compound  system  functional  remark  ¹³C Fermi contact term a [MHz]  ¹³C anisotropic hyperfine parameter b (A∥ = a + 2b) [MHz]  spin density integrated over the atom's Voronoi cell [electrons]  spin-up minus spin-down s occupation in the atom's PAW sphere [electrons]  PAW-sphere p spin population of the atom [electrons]
4H-SiC  Mn on the Si site (Mn_Si), 4H polytype, charge +1, spin 1, on the hexagonal site of Si, about C3v symmetry, nucleus: C with 3 Si at 1.90 Å and 1 Mn at 1.92 Å, 1.92 Å from the atom with the most spin, mean of 4 alike  HSE06  may be spin-contaminated  -29.3  -5.97  -0.172  -0.012  -0.111